Simulation summary

Within DFT-PBE, a (110)-oriented L21 LuAu₂In surface (slab thickness = 4.9 Å) is found to have a density of states within about 0.2 eV of the Fermi energy of 0.541 states/eV per atom.
Within DFT-PBE, a (010)-oriented TaW surface (space group Cmmm) (slab thickness = 9.3 Å) is found to have a density of states within about 0.2 eV of the Fermi energy of 0.821 states/eV per atom.
The (110) surface of RuNiAl2 (space group P4/mmm) (8.4 Å film) was studied in DFT-PBE, where its density of states within about 0.2 eV of the Fermi energy equals 0.542 states/eV per atom.
Within WC, a (100)-oriented TiSi surface (space group Cmmm) (slab thickness = 10.9 Å) is found to have a density of states within about 0.2 eV of the Fermi energy of 0.643 states/eV per atom.
Fe₂CoNi (space group Pmma) was studied in DFT-PBEsol, where its density of states within about 0.2 eV of the Fermi energy equals 1.078 states/eV per atom, its spin polarization P close to the Fermi level equals -28.84 % and its highest spin magnetic moment among all atomic sites equals 2.480 Bohr magnetons.
a (110)-oriented Pd₂GeSi surface (space group P4/mmm) (slab thickness = 6.5 Å) was studied in DFT-PBEsol (remark: doubtful), where its density of states within about 0.2 eV of the Fermi energy equals 0.431 states/eV per atom.
Within DFT-r2SCAN, a (010)-oriented W₄Mo surface (space group Fmmm) (slab thickness = 8.9 Å) (remark: doubtful) is found to have a density of states within about 0.2 eV of the Fermi energy of 0.734 states/eV per atom.
Within DFT-PBEsol, Ti₂VN₃ (space group I4/mmm) is found to have a density of states within about 0.2 eV of the Fermi energy of 0.546 states/eV per atom.
Within LDA (VWN), EuGe2-type CaSi2 (space group P-3m1) is found to have a density of states within about 0.2 eV of the Fermi energy of 0.198 states/eV per atom and an average electron speed at the Fermi level of 6.397 10⁵ m/s.
Within DFT (LDA), a (112̄0)-oriented Si₃C surface (space group R3m) (slab thickness = 5.1 Å) is found to have a density of states within about 0.2 eV of the Fermi energy of 0.381 states/eV per atom.
Within DFT-PBE, a (101)-oriented epsilon-TiH₂ surface (space group I4/mmm) (slab thickness = 5.1 Å) is found to have a density of states within about 0.2 eV of the Fermi energy of 0.699 states/eV per atom.
Within DFT-PBE, a (001)-oriented AuGa surface (space group Pnma) (slab thickness = 6.3 Å) is found to have a density of states within about 0.2 eV of the Fermi energy of 0.334 states/eV per atom.
The (10-11) surface of Ba2N (space group R-3m) (10.1 Å film) was studied in DFT-PBEsol, where its density of states within about 0.2 eV of the Fermi energy equals 0.551 states/eV per atom.
Within DFT (LDA), a (112̄0)-oriented HfZr surface (space group P6̄m2) (slab thickness = 9.7 Å) (remark: doubtful) is found to have a density of states within about 0.2 eV of the Fermi energy of 0.963 states/eV per atom.
Within DFT-PBE, Ti₃Nb (space group I4/mmm) is found to have a density of states within about 0.2 eV of the Fermi energy of 1.675 states/eV per atom.
a (100)-oriented Pt₂GeSi surface (space group Pmn2₁) (slab thickness = 7.3 Å) was studied in RPBE (remark: doubtful), where its density of states within about 0.2 eV of the Fermi energy equals 0.407 states/eV per atom.
Within LDA (VWN), an atomically thin sheet of VS₂ (space group P3̄m1) (thickness of 2 layers) is found to have a density of states within about 0.2 eV of the Fermi energy of 0.691 states/eV per atom.
The (101) surface of Fe2B (space group I4/mcm) (8.0 Å film) was studied in DFT (LDA), where its density of states within about 0.2 eV of the Fermi energy equals 0.785 states/eV per atom, its spin polarization P close to the Fermi level equals -30.45 % and its highest spin magnetic moment among all atomic sites equals 2.636 Bohr magnetons.
Within DFT-PBE, a (110)-oriented bcc W surface (slab thickness = 11.2 Å) is found to have a density of states within about 0.2 eV of the Fermi energy of 0.667 states/eV per atom.
Ge₃C (space group P3m1) was studied in DFT (LDA), where its density of states within about 0.2 eV of the Fermi energy equals 0.201 states/eV per atom and its average electron speed at the Fermi level equals 4.765 10⁵ m/s.
Within DFT-PBEsol, epsilon-TaN (space group P6̄2m) is found to have a density of states within about 0.2 eV of the Fermi energy of 0.097 states/eV per atom.
Within DFT-PBE, a (110)-oriented HfTiGe₂Si₂ surface (space group F222) (slab thickness = 4.4 Å) is found to have a density of states within about 0.2 eV of the Fermi energy of 0.589 states/eV per atom.
The (10-10) surface of CoAg (space group R-3m) (5.5 Å film) was studied in DFT-PBE, where its density of states within about 0.2 eV of the Fermi energy equals 1.243 states/eV per atom, its spin polarization P close to the Fermi level equals -73.28 % and its highest spin magnetic moment among all atomic sites equals 1.834 Bohr magnetons.
The (010) surface of MoSi2C3 (space group Imm2) (9.6 Å film) was studied in DFT-r2SCAN, where its density of states within about 0.2 eV of the Fermi energy equals 0.322 states/eV per atom.